{"formula": "isolated neutral F–Mn atom pair", "case": "lowest-lying state found, measured from the free-atom dissociation limit", "xc": "scalar-relativistic PBE0", "remark": "not checked against measurements", "pair potential V(r) at r = 0.9 Å [eV]": 48.47, "pair potential V(r) at r = 1 Å [eV]": 29.49, "pair potential V(r) at r = 1.1 Å [eV]": 16.67, "pair potential V(r) at r = 1.2 Å [eV]": 7.768, "pair potential V(r) at r = 1.3 Å [eV]": 2.337, "pair potential V(r) at r = 1.4 Å [eV]": -0.859}
{"formula": "isolated neutral Ni–In atom pair", "case": "lowest-lying state found, measured from the free-atom dissociation limit", "xc": "scalar-relativistic Hartree-Fock", "remark": "not checked against measurements", "pair potential V(r) at r = 1.3 Å [eV]": 43.75, "pair potential V(r) at r = 1.4 Å [eV]": 29.10, "pair potential V(r) at r = 1.5 Å [eV]": 19.69, "pair potential V(r) at r = 1.6 Å [eV]": 13.36, "pair potential V(r) at r = 1.8 Å [eV]": 6.435, "pair potential V(r) at r = 2 Å [eV]": 3.300}
{"formula": "isolated neutral Zn–Tl atom pair", "case": "lowest-lying state found, measured from the free-atom dissociation limit", "xc": "scalar-relativistic Hartree-Fock", "remark": "not checked against measurements", "pair potential V(r) at r = 0.8 Å [eV]": 519.8, "pair potential V(r) at r = 0.9 Å [eV]": 324.3, "pair potential V(r) at r = 1 Å [eV]": 208.1}
{"formula": "an isolated pair of neutral Al and Cl atoms", "case": "lowest electronic state found, relative to the separate atoms", "xc": "scalar-relativistic PBE0", "remark": "not checked against measurements", "pair potential V(r) at r = 0.125 Å [eV]": 11137.1, "pair potential V(r) at r = 0.15 Å [eV]": 8157.4, "pair potential V(r) at r = 0.2 Å [eV]": 4736.6, "pair potential V(r) at r = 0.25 Å [eV]": 2976.7, "pair potential V(r) at r = 0.3 Å [eV]": 2005.4, "pair potential V(r) at r = 0.35 Å [eV]": 1437.0}
{"formula": "isolated neutral Cr–Mn atom pair", "case": "lowest-lying state found, measured from the free-atom dissociation limit", "xc": "scalar-relativistic ωB97M-V", "remark": "not checked against measurements", "pair potential V(r) at r = 0.5 Å [eV]": 1062.6, "pair potential V(r) at r = 0.6 Å [eV]": 530.7, "pair potential V(r) at r = 0.7 Å [eV]": 278.8, "pair potential V(r) at r = 0.8 Å [eV]": 154.4, "pair potential V(r) at r = 0.9 Å [eV]": 88.57, "pair potential V(r) at r = 1 Å [eV]": 51.06}
{"formula": "an isolated pair of neutral Ne and Ta atoms", "case": "lowest electronic state found, relative to the separate atoms", "xc": "scalar-relativistic LDA", "remark": "not checked against measurements", "pair potential V(r) at r = 0.6 Å [eV]": 573.2, "pair potential V(r) at r = 0.7 Å [eV]": 322.3}
{"formula": "an isolated pair of neutral S and Ba atoms", "case": "lowest electronic state found, relative to the separate atoms", "xc": "scalar-relativistic ωB97M-V", "remark": "not checked against measurements", "pair potential V(r) at r = 2 Å [eV]": -1.117, "pair potential V(r) at r = 2.2 Å [eV]": -3.428}
{"formula": "an isolated pair of neutral Cd and Te atoms", "case": "lowest electronic state found, relative to the separate atoms", "xc": "scalar-relativistic MP2", "remark": "not checked against measurements", "pair potential V(r) at r = 1.5 Å [eV]": 30.48, "pair potential V(r) at r = 1.6 Å [eV]": 19.48, "pair potential V(r) at r = 1.8 Å [eV]": 7.437, "pair potential V(r) at r = 2 Å [eV]": 2.185, "pair potential V(r) at r = 2.2 Å [eV]": 0.040, "pair potential V(r) at r = 2.4 Å [eV]": -0.644}
{"formula": "an isolated pair of neutral Mo and Pt atoms", "case": "lowest electronic state found, relative to the separate atoms", "xc": "scalar-relativistic CCSD(T)", "remark": "not checked against measurements", "pair potential V(r) at r = 0.4 Å [eV]": 7508.5, "pair potential V(r) at r = 0.45 Å [eV]": 5228.5, "pair potential V(r) at r = 0.5 Å [eV]": 3704.2, "pair potential V(r) at r = 0.6 Å [eV]": 2005.6, "pair potential V(r) at r = 0.7 Å [eV]": 1159.7, "pair potential V(r) at r = 0.8 Å [eV]": 682.4}
{"formula": "isolated neutral Na–In atom pair", "case": "lowest-lying state found, measured from the free-atom dissociation limit", "xc": "scalar-relativistic PBE0", "remark": "not checked against measurements", "pair potential V(r) at r = 1.1 Å [eV]": 61.60, "pair potential V(r) at r = 1.2 Å [eV]": 39.87, "pair potential V(r) at r = 1.3 Å [eV]": 26.37, "pair potential V(r) at r = 1.4 Å [eV]": 17.87, "pair potential V(r) at r = 1.5 Å [eV]": 12.38, "pair potential V(r) at r = 1.6 Å [eV]": 8.742}
{"formula": "isolated neutral Y–Xe atom pair", "case": "lowest-lying state found, measured from the free-atom dissociation limit", "xc": "scalar-relativistic CCSD(T)", "remark": "not checked against measurements", "pair potential V(r) at r = 0.9 Å [eV]": 408.5, "pair potential V(r) at r = 1 Å [eV]": 276.3, "pair potential V(r) at r = 1.1 Å [eV]": 192.3, "pair potential V(r) at r = 1.2 Å [eV]": 135.9, "pair potential V(r) at r = 1.3 Å [eV]": 96.83, "pair potential V(r) at r = 1.4 Å [eV]": 69.55}
{"formula": "isolated neutral Ca–Mo atom pair", "case": "lowest-lying state found, measured from the free-atom dissociation limit", "xc": "scalar-relativistic ωB97M-V", "remark": "not checked against measurements", "pair potential V(r) at r = 2 Å [eV]": 2.172, "pair potential V(r) at r = 2.2 Å [eV]": 1.203, "pair potential V(r) at r = 2.4 Å [eV]": 0.745, "pair potential V(r) at r = 2.6 Å [eV]": 0.075, "pair potential V(r) at r = 2.8 Å [eV]": -0.286}